orthorhombic Ba₂VO₃H [Immm, No. 71] (at 12 GPa) was studied in AM05, where its magnetic moment per atom equals 0.0 μ_B/atom. Heusler ScPt₂Al was studied in GGA-PBEsol, where its atomic volume equals 16 A^3/atom. Ni7Co [R-3m] was studied in SevenNet-0 (machine-learned potential), where its atomic volume equals 11 A^3/atom. cubic W₃Au [Pm3̄n, No. 223] (-1.6% uniaxial strain along [111]) was studied in EAM (force field), where its atomic volume equals 17 A^3/atom. Within GGA-PBEsol, rhombohedral Au₆Al [R3̄, No. 148] (at 5 GPa) (remark: doubtful) is found to have a refractive index at 589 nm of 0.935. orthorhombic ordered Sn₀.₅Si₀.₅C₃ [Amm2, No. 38] (-1% uniaxial strain along [010]) was studied in rev-vdW-DF2, where its energy difference ΔE with respect to the unstrained lattice equals 0.115 meV/atom and its uniaxial tensile stress (negative in compression) equals -0.186 GPa. tetragonal YPd₅Al₂ [I4/mmm, No. 139] was studied in SevenNet-0 (machine-learned potential), where its atomic volume equals 16 A^3/atom. monoclinic C₈H₁₈N₂Te₄ [C2/m, No. 12] was studied in r2SCAN+D3(BJ), where its average first-shell bond length around the Te site equals 2.046 Å.